In3Cu8Hf (space group P1, #1), In_Cu[0] (site 2 of 4), 36-atom simulation cell, with respect to the elemental phases | DFT-HSE06 (remark: doubtful: it includes the strain energy of another functional's geometry) | defect formation energy: 1.39 eV
AuMgKSe2 (space group P2/c, #13), V_Mg[0], calculated in a cell of 30 atoms | DFT-PBEsol | calculated largest energy gap near the Fermi level: 0.992 eV | calculated energy gap between occupied and unoccupied states: 0.992 eV
Ti5Si3 (space group P63/mcm, #193), In_Ti (15-fold site), site fraction 1/20 | PET-MAD-S 1.6 (machine-learned potential) | substitutional energy: 1.77 eV
Ga3Mg6Ba2 (space group P31m, #157) | DFT (LDA) | density of electronic states g(E) within roughly 0.4 eV on either side of the Fermi level: 0.670 states/eV per atom
Ir3Cr2B5 (space group Imm2, #44), Ir_Cr[0], calculated in a cell of 50 atoms | DFT-PBEsol | density of electronic states g(E) within roughly 0.4 eV on either side of the Fermi level: 0.487 states/eV per atom
AgK3F4 (space group P63/mmc, #194) | DFT-HSE06 | V/N: 18.2 Å^3/atom
(100)-oriented Ge surface (space group P42/mnm, #136), H-passivated thin film, t = 11.2 Å | DFT (LDA) | calculated direct gap E_g,dir: 1.685 eV
Sr3Sn2O7 (space group Cmcm) | MS0 (remark: doubtful: it includes the strain energy of another functional's geometry) | heat of formation: -2.52 eV atom⁻¹
AlAuMg2 (space group Fmmm, #69) | DFT-PBEsol (remark: doubtful: it relaxed to a cell whose proportions differ from the given one's by over 8%) | density of electronic states g(E) within roughly 0.4 eV on either side of the Fermi level: 0.348 states/eV per atom | mixing enthalpy with respect to I4/mmm Mg3Al and I4/mmm Au3Al: -230.9 meV per atom
Al5CuCo (space group R3m, #160) | DFT-r2SCAN | V/N: 14.1 Å^3/atom
BaTeSe2 (space group P4mm, #99), K_Ba, site fraction 1/8 | MACE-MPA-0 (machine-learned potential) | substitutional energy: 1.85 eV
Y8BTe4Se3 (space group R-3m, #166), S_Te (site 1 of 2), site fraction 1/8 | DFT-r2SCAN | lattice parameter along the a axis: 8.269 Å | cell length c: 20.92 Å | average nearest-neighbor distance at the 6-coordinate dopant site: 3.210 Å | volume change per atom: -1.415 %
Mg2Zn2S3Te (space group Cm), (010) surface, 10.0 Å film | DFT-r2SCAN | E_vac − E_VBM: 6.08 eV
TlCuTiTe3 (space group P21/m) | PET-OMat-S (machine-learned potential) | heat of formation: -0.48 eV atom⁻¹
Hf5Si3 (space group P63/mcm, #193), Lu_Hf (8-fold site), site fraction 1/20 | DFT-PBEsol | density of electronic states g(E) within roughly 0.4 eV on either side of the Fermi level: 0.489 states/eV per atom
Nb3Ta5C2N2 (space group P3m1, #156), vanadium-for-Nb substitution (site 1 of 3), site fraction 1/12 | DFT-PBEsol | density of electronic states g(E) within roughly 0.4 eV on either side of the Fermi level: 0.379 states/eV per atom
NbBaP2O8 (space group C2/m, #12), Cl_O (site 2 of 3), site fraction 1/24 | SCAN+rVV10 (remark: doubtful: the average over energy may be far from the value at the Fermi level itself, and can even change the other way) | density of electronic states g(E) within roughly 0.4 eV on either side of the Fermi level: 0.474 states/eV per atom
V3PdCu (space group I4mm) | optB86b-vdW | density of electronic states g(E) within roughly 0.2 eV on either side of the Fermi level: 0.925 states/eV per atom
(110)-oriented SnAg4Sb surface (space group P4/mmm, #123), 5.2 Å thick film | DFT-r2SCAN (remark: doubtful: the average over energy may be far from the value at the Fermi level itself, and can even change the other way) | density of electronic states g(E) within roughly 0.2 eV on either side of the Fermi level: 0.422 states/eV per atom
pyrite PtN2, Rh_Pt, site fraction 1/16 | DFT-r2SCAN | lattice parameter along the a axis: 4.821 Å | average nearest-neighbor distance at the 6-coordinate dopant site: 2.072 Å | volume change per atom: 0.053 %
(010)-oriented KAsF6 surface (space group C2/m, #12), 11.5 Å thick film | DFT-HSE06 | average nearest-neighbour interatomic distance: 1.842 Å | z_max − z_min of the slab's atomic positions: 10.36 Å | separation of the closest pair of atoms: 1.720 Å
Zr5Se2S2 (space group C2/m, #12) | SOGGA11 (remark: doubtful: it includes the strain energy of another functional's geometry) | mixing enthalpy with respect to I4/m Zr5Se4 and I4/m Zr5S4: -0.139 meV per atom
Cr2Ti2WC5 (space group R-3m) | DFT-r2SCAN | lattice parameter along the a axis: 3.025 Å | cell length c: 36.52 Å
HfZr6In (space group P-6m2), neutral Zr vacancy (site 2 of 2), 24-atom cell, from the pure elements | DFT-r2SCAN | defect formation energy: 2.51 eV